Calculated properties

amorphous Y52Sc39Ta9 oxide by r2SCAN with HSE06's shift (remark: a learned potential made the glass) -> computed Tauc gap 5.14 eV, refractive index at 633 nm 2.051
amorphous Ge31Te38S31 by r2SCAN with HSE06's shift (remark: a learned potential made the glass; this method failed a lab check: Tauc gap, between like materials) -> computed Tauc gap 0.853 eV
amorphous Ge–Te–Se (50 at.% Ge, 33 at.% Te and 17 at.% Se) by r2SCAN with HSE06's shift (remark: a learned potential made the glass; this method failed a lab check: Tauc gap, between like materials) -> computed Tauc gap 0.448 eV
amorphous Si0.5Al0.29B0.21Ox by r2SCAN with HSE06's shift (remark: a learned potential made the glass) -> computed Tauc gap 6.82 eV, refractive index at 633 nm 1.496
amorphous Ge–Sb–Te–Se (31 at.% Ge, 13 at.% Sb, 17 at.% Te and 39 at.% Se) by r2SCAN with HSE06's shift (remark: a learned potential made the glass; this method failed a lab check: Tauc gap, between like materials) -> computed Tauc gap 0.885 eV
amorphous Ge–Si–Sb–Te (10 at.% Ge, 22 at.% Si, 10 at.% Sb and 58 at.% Te) by r2SCAN with HSE06's shift (remark: a learned potential made the glass; this method failed a lab check: Tauc gap, between like materials) -> computed Tauc gap 0.932 eV
amorphous Hf-Zr-Al-O-N (cation ratio Hf:Zr:Al = 75:19:6, N/(N+O) = 0.33) by r2SCAN with HSE06's shift (remark: a learned potential made the glass) -> computed Tauc gap 3.59 eV, refractive index at 633 nm 2.354
amorphous TaScOx (Ta:Sc = 89:11) by r2SCAN with HSE06's shift (remark: a learned potential made the glass) -> computed Tauc gap 4.64 eV, refractive index at 633 nm 2.111
amorphous Hf0.73Y0.2Al0.07Ox by r2SCAN with HSE06's shift (remark: a learned potential made the glass) -> computed Tauc gap 5.63 eV, refractive index at 633 nm 2.046
amorphous germanium-tellurium-selenium (25 at.% Ge, 50 at.% Te and 25 at.% Se) by r2SCAN with HSE06's shift (remark: a learned potential made the glass; this method failed a lab check: Tauc gap, between like materials) -> computed Tauc gap 0.865 eV
amorphous Si-O-N (N/(N+O) = 0.07) by r2SCAN with HSE06's shift (remark: a learned potential made the glass) -> computed Tauc gap 6.98 eV, refractive index at 633 nm 1.504
amorphous Ta0.52Ba0.25Zr0.15Si0.08Ox by r2SCAN with HSE06's shift (remark: a learned potential made the glass) -> computed Tauc gap 4.94 eV, refractive index at 633 nm 1.968
amorphous As6Ge5Se79Te10 by r2SCAN with HSE06's shift (remark: a learned potential made the glass; this method failed a lab check: Tauc gap, between like materials) -> computed Tauc gap 1.29 eV
amorphous In0.56Sn0.3W0.14Ox by r2SCAN with HSE06's shift (remark: a learned potential made the glass) -> computed Tauc gap 2.94 eV, refractive index at 633 nm 2.060
amorphous Si-B-O-N (cation ratio Si:B = 66:34, N/(N+O) = 0.39) by r2SCAN with HSE06's shift (remark: a learned potential made the glass) -> computed Tauc gap 5.21 eV, refractive index at 633 nm 1.654
amorphous Si0.71P0.17Ca0.12Ox by r2SCAN with HSE06's shift (remark: a learned potential made the glass) -> computed Tauc gap 7.27 eV, refractive index at 633 nm 1.498
amorphous Ge–Te–Se (10 at.% Ge, 58 at.% Te and 32 at.% Se) by r2SCAN with HSE06's shift (remark: a learned potential made the glass; this method failed a lab check: Tauc gap, between like materials) -> computed Tauc gap 0.683 eV
amorphous Hf0.53Sr0.47Ox by r2SCAN with HSE06's shift (remark: a learned potential made the glass) -> computed Tauc gap 5.35 eV, refractive index at 633 nm 1.910
amorphous Al42Y33Hf25 oxide by r2SCAN with HSE06's shift (remark: a learned potential made the glass) -> computed Tauc gap 5.66 eV, refractive index at 633 nm 1.896
amorphous Ge–Se–S (14 at.% Ge, 72 at.% Se and 14 at.% S) by r2SCAN with HSE06's shift (remark: a learned potential made the glass; this method failed a lab check: Tauc gap, between like materials) -> computed Tauc gap 1.78 eV
amorphous Si-Al-O-N (cation ratio Si:Al = 88:12, N/(N+O) = 0.37) by r2SCAN with HSE06's shift (remark: a learned potential made the glass) -> computed Tauc gap 5.05 eV, refractive index at 633 nm 1.717
amorphous Si-O-N (N/(N+O) = 0.83) by r2SCAN with HSE06's shift (remark: a learned potential made the glass) -> computed Tauc gap 4.63 eV, refractive index at 633 nm 1.951
amorphous germanium-arsenic-selenium (10 at.% Ge, 50 at.% As and 40 at.% Se) by r2SCAN with HSE06's shift (remark: a learned potential made the glass; this method failed a lab check: Tauc gap, between like materials) -> computed Tauc gap 1.27 eV
amorphous Si-Sr-Y-Zr-O-N (cation ratio Si:Sr:Y:Zr = 63:21:9:7, N/(N+O) = 0.17) by r2SCAN with HSE06's shift (remark: a learned potential made the glass) -> computed Tauc gap 4.61 eV, refractive index at 633 nm 1.734